Calculated properties

Formula	Theory	Remark	Result
Ag diffusion along the Σ11 (113)[1-10] symmetric tilt grain boundary in fcc Ir	PBEsol	the same calculation in r2SCAN missed its lab check	Q ∥ [1-10] (incl. any defect formation) 3.02 eV; Q ∥ [33-2] (incl. any defect formation) 4.09 eV; activation energy difference relative to bulk diffusion, along the easiest direction -1.39 eV; Ea,gb(min) − Ea,bulk + ΔE_seg -1.82 eV
boundary diffusion of V in hcp Ru along the (10-12)[1-210] symmetric tilt boundary	r2SCAN	this method missed its lab check	Q ∥ [1-210] (incl. any defect formation) 3.88 eV; Q ∥ [10-1-1] (incl. any defect formation) 4.16 eV